DFT results

| Formula | Symmetry | System | Theory | Result |
|---|---|---|---|---|
| Y2Sc2AlN5 | R-3m, no. 166 | - | PET-OMat-S (machine-learned potential) | bulk modulus 177 GPa |
| Pd6AgAu3Sn2 | Cm | - | MS-PBEl | calculated band gap 0.00 eV |
| TaNbAsP | Pmm2, no. 25 | - | PBEsol+DMFT | largest lasting moment of a d shell in the paramagnet 0.061 μB; largest instantaneous moment of a d shell 1.726 μB; mass enhancement of the quasiparticles 1.044 |
| Y2NBi | P4/nmm | - | PET-MAD-S 1.6 (machine-learned potential) | volume 23.3 Å³/atom |
| AlNbO4 | Cmmm | +2% biaxial strain in the (100) plane, other dimensions held | DFT (r2SCAN) | energy relative to the unstrained cell 14.81 meV/atom; mean in-plane stress, positive in tension 11.45 GPa |
| Mg2HfZrN4 | P2/m, no. 10 | biaxial ε∥ = +1.2%, (010) plane | MS1 | volume 11.5 Å³/atom |
| Sc2Se3 | Pnma | - | SevenNet-0 (machine-learned potential) | lowest optical phonon at the zone centre (negative if imaginary) 33.90 cm⁻¹ |
| RbTe | Pbam, no. 55 | - | SCAN+rVV10 | volume 38.9 Å³/atom |